DFT results

## Ba2CrO6W (#139)
r²SCAN results
density ρ: 7.35 g/cm3
energy relative to competing phases: 60 meV atom⁻¹
cohesive energy of the solid: 6.02 eV atom⁻¹

## Cl6CsNiW (#156)
r2SCAN+U+rVV10 results
calculated energy band gap: 2.34 eV

## W2OsB2 (Cmmm), no spin
r²SCAN results
shear modulus: 181 GPa
E: 466 GPa

## FeLi2O3 (#70)
HSE06 results
calculated E_g^dir: 2.49 eV
density ρ: 3.82 g/cm3

## CaCoGe (#62)
r²SCAN results
density ρ: 5.17 g/cm3
cohesive energy of the solid: 3.90 eV atom⁻¹
D(E_F): 0.518 per eV per atom

## Cu3TeS3Cl (R3m)
GGA-PBE results
formation energy per atom: -0.23 eV atom⁻¹

## CrMn2O6Tl (#63)
r2SCAN+rVV10 results
remark: the magnetic order is undecided
magnetic moment per atom: 0.00 μB per atom

## Hf7Ge3O20 (P1)
r²SCAN results
magnetic moment per atom: 0.00 μB per atom